The recoil ejection of F from the surface of aminated monoclinic HfO2(001), with 3.8 bridging NH2 and 3.8 bridging OH per nm², then modified (added HF: 5.7 per nm²) (kick along the outward normal to the F atom, which has 1 F-Hf bond to the surface and lies 2.32 Å below the highest atom, 1.06 nm² cell at 0 K, one trajectory after a recoil of 8.616 eV) was studied in r2SCAN molecular dynamics (remark: the fragment may still share charge with the slab where its flight was stopped), where its atomic-sphere magnetic moment of the F at t = 47.23 fs equals 0.00 Bohr magnetons, its atomic-sphere magnetic moment of the F at t = 54.31 fs equals 0.00 Bohr magnetons, its atomic-sphere magnetic moment of the F at t = 63.16 fs equals 0.11 Bohr magnetons, its atomic-sphere magnetic moment of the F at t = 70.66 fs equals 0.15 Bohr magnetons and its atomic-sphere magnetic moment of the F at t = 79.66 fs equals 0.20 Bohr magnetons.